Simulation summary

| Crystal | Space group | Functional | Remark | Result |
|---|---|---|---|---|
| monoclinic Na₅SbO₅ | C2/c | DFT-r2SCAN | - | r2SCAN gap without SOC 2.30 eV |
| Ba3ZnPtO6 | R-3c | DFT-r2SCAN | - | bulk modulus 111 GPa |
| trigonal Cs₃ICl₂ | P3̄m1 | r2SCAN+rVV10 | - | basal-plane hole effective mass 3.7 m0 |
| aramayoite (Ag₃BiSb₂S₆) | - | r2SCAN shifted to the HSE06 gap with spin–orbit coupling | - | RI (long-wavelength limit) 3.18; high-frequency dielectric constant 10.1; refractive index at a wavelength of 589 nm 4.00; Δn (long-wavelength limit) 0.149; optical anisotropy Δn (589 nm) 0.397; E_onset (direct absorption, α = 1/μm) 1.71 eV |
| monoclinic SrNdAgS₃ | C2/m | r2SCAN shifted to the HSE06 gap | 4f levels left out | computed excess of the optical onset over the energy gap 0.78 eV; E_onset (direct absorption, α = 10/μm) 3.41 eV; α at 589 nm (direct transitions only) 0.046 per μm; ideal solar cell efficiency for a 0.5 μm thick absorber with direct absorption only 10.4 % |
| CsCu2PtCl8 | R-3 | r2SCAN+U+rVV10 | - | Cu-3d N(E_F) per eV per Cu atom 1.45; Pt-5d N(E_F) per eV per Pt atom 0.21; Cl-3p N(E_F) per eV per Cl atom 0.32 |
| Ba3Sc4O9 | R-3 | DFT-r2SCAN | - | effective mass of electrons 2.30 m0 |
| orthorhombic Ti₅CoPd₄ | Pmm2 | DFT-r2SCAN | - | single-crystal elastic constant C11 224 GPa; single-crystal elastic constant C12 87.6 GPa; single-crystal elastic constant C13 148 GPa; single-crystal elastic constant C22 230 GPa; single-crystal elastic constant C23 144 GPa; single-crystal elastic constant C33 225 GPa |